First-principles data

r2SCAN+rVV10 gives P-3m1 PtSe2(0001) on Pmc21 AlGaN2(110) [wurtzite (10-10)] a closest atomic contact across the interface of 2.56 Å and a potential step due to the interface dipole of -0.0347 eV.

r2SCAN+rVV10 with HSE06 band edges gives rhombohedral RbTbS$_{2}$(0001) on top of trigonal MgI$_{2}$(0001) (remark: 4f levels left out) a ΔE$_{v}$ (RbTbS$_{2}$ relative to MgI$_{2}$) of 3.79 eV and a ΔE$_{c}$ (RbTbS$_{2}$ relative to MgI$_{2}$) of 2.77 eV.

HSE06 + spin-orbit coupling predicts that the Ga$_{0.5625}$Al$_{0.4375}$N/AlN heterojunction grown on AlN(10$\bar{1}$0) (remark: this method failed a lab check: barrier for holes) has a ΔE$_{v}$ (Ga0.5625Al0.4375N relative to AlN) of 0.528 eV.

r2SCAN+rVV10 with HSE06 band edges gives I-42d CuBSe2(101) on P42/nmc ZrO2(100) a ΔE$_{v}$ (CuBSe$_{2}$ relative to ZrO$_{2}$) of 2.96 eV and a ΔE$_{c}$ (CuBSe$_{2}$ relative to ZrO$_{2}$) of -0.388 eV.

r2SCAN+rVV10 with HSE06 band edges gives tetragonal InGaSb$_{2}$(100) [zincblende (110)] on top of rhombohedral BaTiO$_{3}$(11$\bar{2}$0), coincidence cell 2 a ΔE$_{v}$ (InGaSb$_{2}$ relative to BaTiO$_{3}$) of 3.05 eV and a ΔE$_{c}$ (InGaSb$_{2}$ relative to BaTiO$_{3}$) of -0.507 eV.

r2SCAN+rVV10 with HSE06 band edges gives AlOCl on MoS2 (remark: this method failed a lab check: barrier for holes) a ΔE$_{v}$ (MoS$_{2}$ relative to AlOCl) of 2.63 eV.

r2SCAN+rVV10 gives rhombohedral NaHoS$_{2}$(10$\bar{1}$4) on monoclinic TaON(111) a work of separation W$_{sep}$ of 0.820 J/m2, a closest atomic contact across the interface of 2.25 Å and a potential step due to the interface dipole of -0.590 eV.

r2SCAN+rVV10 with HSE06 band edges gives Immm CsS(011) on C2/m As2Te3(201) a ΔE$_{v}$ (CsS relative to As$_{2}$Te$_{3}$) of 0.298 eV and a ΔE$_{c}$ (CsS relative to As$_{2}$Te$_{3}$) of 2.34 eV.